Calculated properties

r2SCAN+rVV10 run on Cs2PbBe2Se4 in C2/m, no. 12 finished: energy spacing of the two uppermost valence bands = 0.53 eV
r2SCAN meta-GGA run on Ca3NCl3 in P2_1/m, no. 11 finished: energy spacing of the two uppermost valence bands = 0.00 eV
r2SCAN meta-GGA run on NaBiWTeO8 in I-4, no. 82 finished: energy spacing of the two uppermost valence bands = 0.30 eV
r2SCAN+rVV10 run on C4H12AlN in P21/c finished: energy spacing of the two uppermost valence bands = 0.00 eV
r2SCAN+rVV10 run on RaHgBr4 in I4_1/amd, no. 141 finished: energy spacing of the two uppermost valence bands = 0.00 eV
r2SCAN meta-GGA run on CsRbV2O6 in C2/c, no. 15 finished: energy spacing of the two uppermost valence bands = 0.00 eV
r2SCAN+rVV10 run on Na2LaBiS4 in P2/m, no. 10 finished: energy spacing of the two uppermost valence bands = 0.69 eV
r2SCAN meta-GGA run on gallium(III) fluoride in Cmcm, no. 63 finished: energy spacing of the two uppermost valence bands = 0.01 eV
r2SCAN+rVV10 run on Ag8GeTe6 in P1 finished: energy spacing of the two uppermost valence bands = 0.04 eV
r2SCAN+rVV10 run on Fr2NaAlP2 in Ibam, no. 72 finished: energy spacing of the two uppermost valence bands = 0.20 eV
r2SCAN meta-GGA run on silicon nitride imide in Cmc2_1, no. 36 finished: energy spacing of the two uppermost valence bands = 0.00 eV
r2SCAN meta-GGA run on Rb3In(IO3)6 in P-1, no. 2 finished: energy spacing of the two uppermost valence bands = 0.03 eV